Computed values

NaRbTa2S4 [P-3m1] was studied in PET-MAD-S 1.6 (machine-learned potential), where its formation enthalpy equals -1.4 eV per atom.
Ba2GaO3Br [P4/nmm] was studied in r²SCAN+D3(BJ), where its formation enthalpy equals -2.6 eV per atom.
Within DFT-HSE06, Y2LaInO [P4/mmm] (remark: doubtful: it includes the strain energy of another functional's geometry) is found to have a formation enthalpy of -1.5 eV per atom.
NbSn2 [I4/mcm] was studied in DFT-r2SCAN, where its formation enthalpy equals -0.1 eV per atom.
Within MACE-MPA-0 (machine-learned potential), La2RuC [Immm] is found to have a formation enthalpy of -0.2 eV per atom.
Zn2GaAl [C2/m] was studied in DFT-HSE06, where its formation enthalpy equals 0.0 eV per atom.
CaSiF6 [R-3] was studied in DFT (LDA) (remark: doubtful: it includes the strain energy of another functional's geometry), where its formation enthalpy equals -3.8 eV per atom. In the lab, CaSiF6 (tetragonal) shows a formation enthalpy of -2824 kJ/mol (298.15 K).
In5Al2As5Bi2 [R3m] was studied in DFT-r2SCAN, where its formation enthalpy equals -0.3 eV per atom.
BaAgAuGa2 [Imm2] was studied in DFT-r2SCAN, where its formation enthalpy equals -0.5 eV per atom.
W2Pt3 [I4/mmm] was studied in PET-OMat-S (machine-learned potential), where its formation enthalpy equals -0.2 eV per atom.
WRh2 [Cmcm] was studied in SevenNet-0 (machine-learned potential), where its formation enthalpy equals -0.4 eV per atom.
VMo3S2Se6 [P3m1] was studied in HSE06+D3(BJ), where its formation enthalpy equals -0.9 eV per atom.
Cs2RbAuC4N4 [Cc] was studied in DFT-r2SCAN, where its formation enthalpy equals -0.3 eV per atom.
SrIn2O4 [Fd-3m] was studied in r²SCAN+rVV10, where its formation enthalpy equals -2.2 eV per atom.
BaSiCl5F [I4mm] was studied in PET-MAD-S 1.6+D3(BJ) (machine-learned potential), where its formation enthalpy equals -2.1 eV per atom.
Within r²SCAN+rVV10, BeInAlS4 [I-4] is found to have a formation enthalpy of -1.1 eV per atom.